DFT results

Crystal	Space group	System	experiment	Method	Remark	Result
AlCl3	C2/m	sheet, 2 layers	-	vdW-DF-cx	-	orientationally averaged effective hole mass (harmonic average) 1.918 m₀
(11-20)-oriented InAlSb2 surface	#160	film 6.8 angstroms in thickness	-	HSE06@PBE	-	computed VBM–CBM gap 0.63 eV
CoCu	P63/mmc	(10-10) surface, 6.5 Å film	-	PBE	-	work function φ 4.81 eV
Hf5ZrN6	P31m	-	-	r²SCAN	-	DOS near EF (about ±0.4 eV) 0.235 states/eV per atom
Mo3W3CoIr	#146	-	-	SCAN	-	DOS near EF (about ±0.4 eV) 0.945 states/eV per atom; spin polarisation in the vicinity of the Fermi level -6.06 %; largest atomic spin magnetic moment 1.771 Bohr magnetons
zinc blende aluminum monophosphide	#216	-	-	PET-OMAD-S+D3(BJ) (machine-learned potential)	-	atomic volume 20.0 A^3/atom
(001)-oriented rock salt lutetium monobismuthide surface	-	film 6.1 angstroms in thickness	-	optB86b-vdW	-	work function φ 4.19 eV
TiO2	P3121	neutral H interstitial, 27-atom cell	undoped TiO2 (phase not stated): band gap = 3.2 eV (pure)	r²SCAN+D3(BJ)-ATM	-	computed widest band gap in the vicinity of the Fermi level 3.680 eV; computed gap between the highest occupied and lowest unoccupied levels 0.000 eV
SnGeNBr	-	freestanding sheet	-	SCAN	doubtful: it includes the strain energy of another functional's geometry	ΔE_mix vs. isostructural 2D Sn2NBr and 2D Ge2NBr 7.265 meV/atom
(10-10)-oriented TiTaN2 surface	#164	film 5.1 angstroms in thickness	-	PBEsol	-	work function φ 4.23 eV
YScF6	#225	-	-	PBE	doubtful	conduction-band effective mass 2.05 m₀
(10-10)-oriented Sn3SeTe2 surface	#164	film 3.8 angstroms in thickness	-	LDA	-	work function φ 4.57 eV